When Mg3Sb2 (0001) deposited on rhombohedral Al2O3 (0001), lattice match 2 is calculated with r2SCAN+rVV10, the work of interfacial separation is 2.22 J m-2, the minimum distance across the interface d_min is 2.21 angstrom and the interfacial dipole is 1.31 eV.

When Pm-3m VIr3(100) on I-4 ZnGa2Se4(100) is calculated with r2SCAN+rVV10 (remark: this method failed a lab check: work of separation), the work of interfacial separation is 2.56 J m-2.

When Pm-3m Pd3Sn(100) on P-43m Cu3NbS4(100) is calculated with r2SCAN+rVV10 (remark: this method failed a lab check: work of separation), the work of interfacial separation is 1.58 J m-2.

We ran r2SCAN+rVV10 on In (101) deposited on ScB2 (11-20), lattice match 3 and found that its work of interfacial separation is 2.12 J m-2, its minimum distance across the interface d_min is 2.54 angstrom and its contact potential V_c is 0.181 eV.

When δ-NbN (100) deposited on LaOS (111) is calculated with r2SCAN+rVV10 (remark: this method failed a lab check: work of separation), the work of interfacial separation is 1.03 J m-2.

When MoSe2 (0001) deposited on TmOI (001) is calculated with r2SCAN+rVV10, the work of interfacial separation is 0.269 J m-2, the minimum distance across the interface d_min is 3.93 angstrom and the interfacial dipole is 0.0962 eV.

We ran r2SCAN+rVV10 on SrSi6N8 (010) deposited on TiO2 (101) [P4_2/mnm], lattice match 3 and found that its work of interfacial separation is 2.19 J m-2, its minimum distance across the interface d_min is 1.72 angstrom and its interfacial dipole is 0.667 eV.

We ran r2SCAN+rVV10 on I-4 Ni3P(110) on Fm-3m CsH(100) (remark: this method failed a lab check: work of separation) and found that its work of interfacial separation is 0.988 J m-2.

We ran r2SCAN+rVV10 on NaMgF3 (001) deposited on CuInS2 (110) and found that its work of interfacial separation is 0.776 J m-2, its minimum distance across the interface d_min is 2.21 angstrom and its interfacial dipole is -0.870 eV.

We ran r2SCAN+rVV10 on RuSi (110) deposited on GaAs (110) and found that its work of interfacial separation is 1.85 J m-2, its minimum distance across the interface d_min is 2.34 angstrom and its interfacial dipole is 0.661 eV.

We ran r2SCAN+rVV10 on HfMo2 (111) deposited on Au (111) and found that its work of interfacial separation is 4.14 J m-2, its minimum distance across the interface d_min is 2.66 angstrom and its contact potential V_c is -0.380 eV.

When WSi2 (110) deposited on rhombohedral Al2O3 (01-12), lattice match 2 is calculated with r2SCAN+rVV10 (remark: this method failed a lab check: work of separation), the work of interfacial separation is 1.27 J m-2.

When Pt3Ge (112) deposited on Ga2AsP (100) [zincblende (110)] is calculated with r2SCAN+rVV10 (remark: this method failed a lab check: work of separation), the work of interfacial separation is 2.06 J m-2.

When TaB2 (10-11) deposited on Ca4Al6O13 (100), lattice match 2 is calculated with r2SCAN+rVV10 (remark: this method failed a lab check: work of separation), the work of interfacial separation is 0.849 J m-2.

We ran r2SCAN+rVV10 on TbZn (111) deposited on CoSi2 (111) and found that its work of interfacial separation is 2.97 J m-2, its minimum distance across the interface d_min is 2.39 angstrom and its contact potential V_c is -1.44 eV.

When KCl (100) deposited on RbCaF3 (100) is calculated with r2SCAN+rVV10, the work of interfacial separation is 0.686 J m-2, the minimum distance across the interface d_min is 2.72 angstrom and the interfacial dipole is 1.10 eV.